rutile GeO2 (P42/mnm), N on O's site, net spin 0 μB at charge +3 and 1 μB at charge +2
functional: HSE06
remark: it has rearranged away from the named sites; one charge is never the lowest (negative U); the same atoms are lower as another defect; a lower electronic state was found; such values missed their lab check
relaxation energy (charge +3, from the geometry of charge +2): 1.99 eV

MgO, H<sub>i</sub> center, spin-polarized, total moment 0 μB at charge state +1 and 1 μB at charge state 0
functional: HSE06
remark: one charge is never the lowest (negative U); such values missed their lab check
relaxation energy (charge +1, from the geometry of charge 0): 3.93 eV